compound	symmetry	system	functional	remark	result
monoclinic zirconium(IV) oxide	-	Nb_Zr–H_i, in its lowest form at each charge	r2SCAN meta-GGA	the supercell may bias an open shell's anisotropy; not checked against measurements	lowest principal value of the force dipole tensor at defect charge q = -1, Fermi level at the top of the valence band (positive when it dilates the crystal) -4.0 eV; intermediate principal component of the defect elastic dipole in charge state -1, Fermi energy at the valence-band maximum, positive for a defect that expands the host 1.4 eV; maximum principal elastic dipole, charge -1, EF − E_VBM = 0 (positive for expansion) 5.3 eV
metathesis reaction SiHCl2CH3 + Al(CH3)3 → SiCl2(CH3)2 + AlH(CH3)2 in the gas phase	-	-	transition-state theory with Eckart tunneling on ωB97M-V//ωB97X-D3(BJ)	not checked against measurements	log10 k at 100 °C (high-pressure limit, k in cm³ molecule⁻¹ s⁻¹) -28.2; log10 k at 200 °C (high-pressure limit, k in cm³ molecule⁻¹ s⁻¹) -25.6; log10 k at 300 °C (high-pressure limit, k in cm³ molecule⁻¹ s⁻¹) -23.8; log10 k at 400 °C (high-pressure limit, k in cm³ molecule⁻¹ s⁻¹) -22.6
chlorine grain-boundary diffusion along the CSL Σ5 (210)[001] symmetric tilt boundary in face-centred cubic gold	-	-	GGA-PBEsol	the same calculation in r2SCAN missed its lab check	activation energy for diffusion along [001] (including any defect formation energy) 0.81 eV
indium zinc oxide (amorphous, 1 In per 5 Zn)	-	Zn atom (bonded to 4 O; 2.70 Å from the defect) at interstitial H (charge -1; as a hydroxyl; nearest metals Zn at 2.4 Å, Zn at 2.4 Å, Zn at 2.7 Å, Zn at 2.7 Å and Zn at 3.0 Å)	r2SCAN meta-GGA	such values missed their lab check; a learned potential made the glass; it may ionize in a larger cell; metals trap two of the electrons, and in HSE06 such forms are almost never as stable as charge +1; includes a lasting rearrangement of the glass	⁶⁷Zn quadrupolar coupling constant C_Q 25.4 MHz; electric-field-gradient (EFG) asymmetry η 0.67
baddeleyite-type hafnium(IV) oxide	-	Ca_Hf–H_i, charge -1, atom: O with 3 Hf at 2.09 to 2.20 Å and 1 Ca at 2.29 Å, 2.3 Å from the defect	HSE06 ΔSCF on r²SCAN geometries	such values missed their lab check	ΔEB(O 1s) relative to the same site in the perfect lattice -0.68 eV; O 1s core-level binding energy shift relative to the average over O sites in the perfect crystal -0.42 eV
BaTiO3 (perovskite, 8 f.u. cell, 4 Sr in place of Ba, 4 Hf in place of Ti)	-	one quasi-random cell, stress-free, space group P1, pseudocubic axes a ≤ b ≤ c	r²SCAN+rVV10	not checked against measurements	a-axis length 4.037 Å; lattice constant b 4.050 Å; unit cell parameter c 4.051 Å; cell volume per formula unit 66.22 Å3; ⟨B–X–B⟩ angle (B = octahedral cation, X = bridging anion) 169.7 deg; maximum absolute deviation of the lattice angles α, β, γ from 90° 0.1 deg
Ge_2O≡Ge• dangling bond with added NH2, near the GeO2/Ge(001) interface	-	0.8 Å into the Ge from interface 1	HSE06 hybrid DFT	one site in one model; shallow levels aren't counted; a lower structure may be missing; the passivant also bonds to other atoms; its depth differs with its charge	charge state of lowest formation energy over the whole Ge band gap 0.00 e
indium monophosphide	No. 216	P primary knock-on atom (PKA), bonded to 4 In, 144-atom cell at 0 K, kicked about 3° off [110], 33° from pointing at a bonded neighbour, on a line that passes 0.2 Å from the P atom 4.2 Å ahead, one trajectory after a recoil of 17.2 eV	r2SCAN meta-GGA	not checked against measurements	total formation energy of the relaxed residual defects 5.38 eV